DFT results

Task: estimate the r2SCAN result for Si at the Σ11 (332)[1-10] symmetric tilt grain boundary in fcc Cu (substituting for Cu, 3.34 solute atoms per nm²).
Answer: min. Si-Cu interatomic distance, d$_{min}$ 2.36 Å, min. Si-Si interatomic distance, d$_{min}$ 2.53 Å, Si solute Bader net charge 0.14 e and dilation normal to the GB plane relative to the clean GB -0.04 Å